First-principles data

formula; case; functional; remark; result
the aqueous oxidation of the Si-Si bond of Si(SiH3)F2-SiH3 (a cluster model of silicon) by H2O2 with H3O⁺; 3 further explicit waters, etchant at 1 mol/L, its parts already together, multistep oxidation; r²SCAN-D4/SMD//B3LYP-D4; "this method missed its lab check; in ωB97M-V/SMD it lies below a neighboring minimum, so is no barrier from that side"; activation free energy ΔG‡ from the isolated reactants to TS1 at 25 °C (H transfer with formation of the Si-O bond) 35.5 kJ/mol
the aqueous cleavage of the Si-O bond of Si(OH)3-OH by H3PO4 with H3O⁺; 3 further explicit waters, etchant at 1 mol/L, its parts already together, associative path; ωB97M-V/C-PCM//B3LYP-D4; "this method missed its lab check; in ωB97M-V/SMD it lies below a neighboring minimum, so is no barrier from that side"; ΔG‡(TS1) vs. separated reactants (Si–O formation, 25 °C) 31.1 kJ/mol
the aqueous cleavage of the Si-Ge bond of SiH(SiH3)2-GeH3 (a cluster model of SiGe) by HF; 3 further explicit waters, etchant at 1 mol/L, associative path; ωB97M-V/C-PCM//B3LYP-D4; "this method missed its lab check; in ωB97M-V/SMD it lies below a neighboring minimum, so is no barrier from that side"; "ΔG(separated reactants → TS1) for Si-F formation with 2 H transfers at 25 °C 87.5 kJ/mol; Gibbs energy ΔG of transition state 3 (hydrogen transfer step) with respect to infinitely separated reactants at 25 °C 104.2 kJ/mol"
Si-C bond-breaking step in wet etching of low-k SiCOH (modeled by the SiF3-CH3 cluster) by aqueous OH⁻; associative attack at 1 molar etchant, with 4 more water molecules included explicitly; DLPNO-CCSD(T)/CBS//B3LYP-D4 plus ωB97M-V/SMD solvation; "this method missed its lab check; in ωB97M-V/SMD it lies below a neighboring minimum, so is no barrier from that side"; activation free energy ΔG‡ from the isolated reactants to TS1 at 25 °C (H transfer with formation of the Si-O bond) 33.9 kJ/mol
the aqueous cleavage of the Si-H bond of Si(OSiH3)(SiH3)2-H (a cluster model of silicon's native oxide) by F⁻; 3 further explicit waters, etchant at 1 mol/L, associative path; PBE0-D3(BJ)/SMD//B3LYP-D4; "this method missed its lab check; no saddle was found, so a constrained structure stands in for it"; ΔG‡(TS1) vs. separated reactants (Si–F formation, 25 °C) 49.4 kJ/mol
aqueous-phase hydrolytic Si–Br bond scission facilitated by HF in the Si(SiH3)3–Br cluster representing a halogen-etched Si surface; associative attack at 1 molar etchant, with 3 more water molecules included explicitly; PBE0-D3(BJ)/SMD//B3LYP-D4; "this method missed its lab check; no saddle was found, so a constrained structure stands in for it"; ΔG‡(TS1) vs. separated reactants (Si–O formation, 25 °C) 43.4 kJ/mol
the aqueous cleavage of the Si-O bond of Si(CH2Cl)(OH)2-OSiH3 (a cluster model of a low-k film or a silane's monolayer) by acid hydrolysis with H3O⁺; 3 further explicit waters, etchant at 1 mol/L, associative path; PBE0-D3(BJ)/SMD//B3LYP-D4; "this method missed its lab check; in ωB97M-V/SMD it lies below a neighboring minimum, so is no barrier from that side; probably too high, as the hydronium must stay beside the bond"; activation free energy ΔG‡ from the isolated reactants to TS1 at 25 °C (H transfer with formation of the Si-O bond) 86.4 kJ/mol
hydrolysis of the Ge–H bond in the germanium cluster model GeH(GeH3)F–H in aqueous solution; extra explicit H2O: 3, medium: pure water, mechanism: associative; r²SCAN-D4/SMD//B3LYP-D4; "this method missed its lab check; no saddle was found, so a constrained structure stands in for it"; ΔG‡(TS1) vs. separated reactants (Ge–O formation, 25 °C) 23.8 kJ/mol
aqueous Ge-Si scission with H3PO4 as the etching species (Ge(SiH3)(OH)2-SiH3 cluster for SiGe); microsolvated by 3 additional H2O, c(etchant) = 1 mol/L, direct path without an adduct; LC-ωPBE-D3(BJ)/SMD//B3LYP-D4; "this method missed its lab check; no saddle was found, so a constrained structure stands in for it"; free energy of TS1 with respect to the isolated reactants at 25 °C (Ge–O bond forming, Ge–Si bond breaking, hydrogen transfer) 169.0 kJ/mol
Ge–Ge oxidation by H2O2(aq) in the GeH(GeH3)F-GeH3 cluster model of Ge; microsolvated by 3 additional H2O, c(etchant) = 1 mol/L, oxidation in multiple steps; r²SCAN-D4/SMD//B3LYP-D4; "this method missed its lab check; in ωB97M-V/SMD it lies below a neighboring minimum, so is no barrier from that side"; ΔG(separated reactants → TS1) for Ge-O formation with 2 H transfers at 25 °C 50.9 kJ/mol
aqueous-phase silicon–nitrogen bond hydrolysis assisted by H3PO4 in silicon nitride modeled as the SiF3-NHSiH3 cluster; associative attack at 1 molar etchant, with 3 more water molecules included explicitly; LC-ωPBE-D3(BJ)/SMD//B3LYP-D4; "this method missed its lab check; no saddle was found, so a constrained structure stands in for it"; "ΔG‡(TS1) vs. separated reactants (Si–O formation, 25 °C) 27.5 kJ/mol; free-energy change at 25 °C on going from the separated reactants to the sixth transition state (cleavage of the Si-N bond) 3.6 kJ/mol"
reaction of the F⁻ anion with the silicon nitride model compound SiF3-NH2 to break the Si–N bond under aqueous conditions; associative attack at 1 molar etchant, with 3 more water molecules included explicitly; PBE0-D3(BJ)/SMD//B3LYP-D4; "this method missed its lab check; no saddle was found, so a constrained structure stands in for it; in ωB97M-V/SMD it lies below a neighboring minimum, so is no barrier from that side"; ΔG‡(TS1) vs. separated reactants (Si–F formation, 25 °C) 29.8 kJ/mol
the aqueous cleavage of the Si-O bond of Si(OH)3-OSi(OH)3 (a cluster model of SiO2) by water (helped by F⁻); 3 further explicit waters, etchant at 1 mol/L, associative path; ωB97M-V/SMD//B3LYP-D4; "this method missed its lab check; in ωB97M-V/SMD it lies below a neighboring minimum, so is no barrier from that side"; activation free energy ΔG‡ from the isolated reactants to TS1 at 25 °C (H transfer with formation of the Si-O bond) 55.5 kJ/mol
the aqueous oxidation of the Si-H bond of Si(NH2)3-H (a cluster model of hydrogen-rich nitride or polysilazane) by H2O2; 3 further explicit waters, etchant at 1 mol/L, multistep oxidation; DLPNO-CCSD(T)/CBS//B3LYP-D4 plus ωB97M-V/SMD solvation; "this method missed its lab check; the vibrations don't confirm a saddle"; ΔG‡(TS1) vs. separated reactants (Si–O formation, 25 °C) 63.0 kJ/mol
the aqueous cleavage of the Si-O bond of SiH2(OH)-OSiH3 (a cluster model of hydrogen silsesquioxane) by water; 3 further explicit waters, in pure water, associative path; DLPNO-CCSD(T)/CBS//B3LYP-D4 plus ωB97M-V/SMD solvation; "this method missed its lab check; in ωB97M-V/SMD it lies below a neighboring minimum, so is no barrier from that side"; "ΔG(separated reactants → TS1) for Si-O formation with 2 H transfers at 25 °C 89.8 kJ/mol; ΔG‡ of the second TS (Si–O scission with H transfer, 25 °C) measured from the separated reactants 87.0 kJ/mol"
aqueous-phase B–O bond-breaking reaction between HF and [BF2(OH)-OH]⁻; extra explicit H2O: 3, etchant: 1 mol/L, mechanism: dissociative; r²SCAN-D4/SMD//B3LYP-D4; "this method missed its lab check; no saddle was found, so a constrained structure stands in for it"; "Gibbs energy of the first transition state relative to the separated reactants (B-O breaks, 25 °C) 46.7 kJ/mol; ΔG‡(TS2) with respect to the separated reactants for B–F bond formation at 25 °C 54.0 kJ/mol"
aqueous cleavage of the Si-H bond of Si(OH)-H on an edge of a ten-atom cage cut from silicon and capped with H, as on a (100) face (a cluster model of silicon) by F⁻; associative attack at 1 molar etchant, with 3 more water molecules included explicitly; r²SCAN-D4/SMD//B3LYP-D4; "this method missed its lab check; no saddle was found, so a constrained structure stands in for it"; ΔG‡(TS1) vs. separated reactants (Si–F formation, 25 °C) 49.1 kJ/mol
aqueous Si–N hydrolysis of the Si(NH2)2F-N(SiH3)2 cluster model of SiN_x with water as the attacking species; extra explicit H2O: 3, medium: pure water, mechanism: associative; PBE0-D3(BJ)/SMD//B3LYP-D4; "this method missed its lab check; in ωB97M-V/SMD it lies below a neighboring minimum, so is no barrier from that side"; "ΔG‡(TS1) vs. separated reactants (Si–O formation, 25 °C) 44.4 kJ/mol; ΔG (separated reactants → TS5, H transfer, T = 25 °C) 19.5 kJ/mol; Gibbs energy of the seventh transition state relative to the separated reactants (Si-N breaks, 25 °C) 23.2 kJ/mol"
Si-F cleavage reaction between the OH⁻ anion and halogen-etched silicon in aqueous media (cluster model: Si(SiH3)3-F); associative attack at 1 molar etchant, with 2 more water molecules included explicitly; ωB97M-V/SMD//B3LYP-D4; "this method missed its lab check; no saddle was found, so a constrained structure stands in for it; in ωB97M-V/SMD it lies below a neighboring minimum, so is no barrier from that side"; activation free energy ΔG‡ from the isolated reactants to TS1 at 25 °C (H transfer with formation of the Si-O bond) 32.4 kJ/mol
Ge-Ge bond cleavage by F⁻ in the germanium cluster model GeH(OH)2-GeH3 in water; associative attack at 1 molar etchant, with 3 more water molecules included explicitly; ωB97M-V/C-PCM//B3LYP-D4; "this method missed its lab check; in ωB97M-V/SMD it lies below a neighboring minimum, so is no barrier from that side"; ΔG‡(TS1) vs. separated reactants (Ge–F formation, 25 °C) 35.3 kJ/mol
Si-N bond breaking by H2O in the water-solvated Si(OH)3-NHCH3 cluster model of SiCN; extra explicit H2O: 3, medium: pure water, mechanism: associative; ωB97M-V/C-PCM//B3LYP-D4; "this method missed its lab check; in ωB97M-V/SMD it lies below a neighboring minimum, so is no barrier from that side"; "activation free energy ΔG‡ from the isolated reactants to TS1 at 25 °C (H transfer with formation of the Si-O bond) 52.4 kJ/mol; G_rel of the 2nd TS (2 H transfers, T = 25 °C, zero at isolated reactants) 46.4 kJ/mol"
aqueous oxidation of the Ge-Ge bond of Ge(GeH3)(OH)2-GeH3 (a cluster model of germanium) by peracetic acid with HF; 3 additional explicit water molecules, 1 M preassociated etchant, stepwise oxidation; ωB97M-V/SMD//B3LYP-D4; "this method missed its lab check; no saddle was found, so a constrained structure stands in for it"; ΔG‡(TS1) vs. separated reactants (Ge–O formation, 25 °C) 55.3 kJ/mol
aqueous Si–N hydrolysis of the Si(NH2)F2-NH2 cluster model of SiN_x with water as the attacking species; extra explicit H2O: 3, medium: pure water, mechanism: associative; LC-ωPBE-D3(BJ)/SMD//B3LYP-D4; "this method missed its lab check; in ωB97M-V/SMD it lies below a neighboring minimum, so is no barrier from that side"; "ΔG‡(TS1) vs. separated reactants (Si–O formation, 25 °C) 33.6 kJ/mol; ΔG of TS2 vs. separated reactants (H transfer, 25 °C) 32.0 kJ/mol; TS3 Gibbs energy vs. free reactants (2 H transfers, 25 °C) 28.9 kJ/mol"
Si–H bond scission by HF(aq) in the Si(GeH3)(SiH3)2–H cluster model of SiGe; associative attack at 1 molar etchant, with 3 more water molecules included explicitly; PBE0-D3(BJ)/SMD//B3LYP-D4; "this method missed its lab check; in ωB97M-V/SMD it lies below a neighboring minimum, so is no barrier from that side"; ΔG(separated reactants → TS1) for Si-F formation with 2 H transfers at 25 °C 77.5 kJ/mol